{"compound": "elementary step *N2H4 → 2 *NH2 on Mo(321) in the presence of 2.7 preadsorbed CH2CHCH2 species per nm²", "system": "simulation cell of 1.11 nm² in the surface plane", "method": "rev-vdW-DF2", "remark": "this method missed its lab check on clean surfaces' barriers; any barrier to entering the layer is left out", "transition-state energy referenced to the vapour-phase reactant [eV]": -1.26}
{"compound": "reaction (CH3)3CNH2* → CH3C(CH2)(CH3)NH2* + H* on Ru(0001) precovered with 1.3 hfac per nm²", "system": "1.59 nm² cell, hfac: hexafluoroacetylacetonate", "method": "r²SCAN+rVV10//rev-vdW-DF2", "remark": "the same calculation in rev-vdW-DF2 missed its lab check on clean surfaces' barriers; any barrier to entering the layer is left out", "transition-state energy referenced to the vapour-phase reactant [eV]": -1.78}